Simulation summary

[r2SCAN+SOC] SrSb2 (1 1 0) (#11), film 6.4 angstroms in thickness: CBM depth below vacuum = 3.97 eV
[DFT-LDA] Ta2W2S7Te (#1), neutral missing W atom (VW) (5-fold site), 24-atom simulation cell: density of states within about 0.4 eV of the Fermi energy = 0.387 states/eV per atom
[HSE06 hybrid DFT] Cu2CdGeTe4 (I-42m), Mg substituting for Cu, 1 in 8 (remark: doubtful: it includes the strain energy of another functional's geometry): energy of substitution = -0.54 eV
[DFT (PBEsol)] Bi2SSeI2, atomically thin sheet (remark: doubtful): CBM depth below vacuum = 4.44 eV
[r2SCAN meta-GGA] Zn3SSeTe (#6), As replacing Te (AsTe) (site 1 of 2), 1/4 substitution: a-axis length = 7.051 Å, lattice constant b = 3.928 Å, c lattice constant = 9.924 Å, mean dopant-site bond length (CN = 4) = 2.411 Å, atomic volume change ΔΩ/Ω0 = -2.350 %
[r2SCAN meta-GGA] TiPdNi4 (#216), neutral Pd antisite on the Ti site (PdTi), 24-atom simulation cell: density of states within about 0.4 eV of the Fermi energy = 1.091 states/eV per atom
[r2SCAN meta-GGA] CsIn3 (#119), Ge replacing In (GeIn) (5-fold site), dopant: Ge, 5.56%: a-axis length = 7.109 Å, c lattice constant = 16.85 Å, mean dopant-site bond length (CN = 5) = 2.868 Å, atomic volume change ΔΩ/Ω0 = -0.896 %
[HSE06 hybrid DFT] MgCdHf2Pt3 (Pm): average volume per atom = 18.8 Å^3/atom
[r2SCAN meta-GGA] ScWO4 (0 1 0) (#65), film 3.5 angstroms in thickness: work function = 3.56 eV
[HSE06 hybrid DFT] LaPd8In2 (P-1), (010) surface, 12.3 Å film (remark: doubtful: it includes the strain energy of another functional's geometry): γ_surf = 1.21 J/m^2
[DFT (PBEsol)] CuCr5Se8 (#119): density of states within about 0.4 eV of the Fermi energy = 0.301 states/eV per atom, degree of spin polarisation around EF = 91.56 %, largest local magnetic moment (spin contribution) = 3.194 Bohr magnetons
[r2SCAN meta-GGA] Ca2MgV2O8 (R-3m): CBM effective mass = 2.27 m_e